Calculated properties

crystal & case & functional & min. Co-Si bond distance [angstrom] & maximum Co–Si bond length [angstrom] & cobalt–titanium bond distance to the adsorbate [angstrom] \\
\hline
clean Si-Co-Si trilayer-terminated CoSi2(111) & surface Co atom (bonded to 7 Si, and to Ti of the adsorbate; 0.6 Å below the adsorbate-free surface's top heavy atom) beside intact adsorbed Ti(NMe2)4, coverage 0.91 per nm² & r²SCAN+rVV10 & 2.26 & 2.33 & 3.24 \\